DFT results

r²SCAN+rVV10 predicts that SnTe (R-3m) (-0.75% biaxial strain in the (0001) plane) has an ε⊥ (normal to the (0001) plane) of 0.871 %. GGA-PBEsol predicts that SrB2Te4 (Cccm) (remark: without LO-TO splitting) has a top zone-centre optical mode of 640 cm^-1. HSE predicts that Cl4Cs2Zn (I4/mmm) has an elastic stiffness c33 of 30.28 GPa, an elastic stiffness c44 of 4.51 GPa, a Poisson's ratio (Hill) of 0.296, a vL (polycrystal) of 2.702 km s⁻¹, a vt (polycrystal) of 1.455 km s⁻¹ and a Debye temperature from elastic constants of 152.6 K. HISS+SOC predicts that AsCaCdSbSr (Cmc21) has a calculated E_gap of 1.33 eV. LDA gives S3Sn2Te (C2/m) a density of electronic states g(E) within roughly 0.4 eV on either side of the Fermi level of 0.180 states/eV per atom. r²SCAN gives Pt2ScZn (I4/mmm) a calculated E_gap of 0.00 eV. MS-PBEl gives MoSc2Zn5 (I4mm) a density of electronic states g(E) within roughly 0.2 eV on either side of the Fermi level of 0.693 states/eV per atom. r²SCAN+rVV10 predicts that AlAs2B4Sb3 (Imm2) (uniaxially strained by +2.25% along [001]) has a density of electronic states g(E) within roughly 0.2 eV on either side of the Fermi level of 0.066 states/eV per atom. GGA-PBEsol predicts that CaLaNbO6Zn (P1) has a volumetric mass density of 5.859 g cm⁻³, a nearest-neighbor distance averaged over all atoms of 2.053 Å, a lattice parameter a of 5.556 Å, a lattice constant b of 5.579 Å, a unit cell dimension c of 5.580 Å and an avg. NN distance at the Ca site (12 neighbors) of 2.812 Å. B1WC predicts that Au2SnGeAs2 (P1) (remark: doubtful: it includes the strain energy of another functional's geometry) has an energy relative to the composition-weighted average of AuSnAs and AuGeAs in their C2 forms of 11.56 meV/atom. HSE predicts that CoGe3Pt2Ti3 (R32) has a bulk elastic modulus of 190 GPa. HISS+SOC predicts that AuTiZr (I4mm) (in the ZrTiPd lattice) has a density of electronic states g(E) within roughly 0.2 eV on either side of the Fermi level of 0.294 states/eV per atom and an average Fermi velocity of 5.105 10⁵ m/s.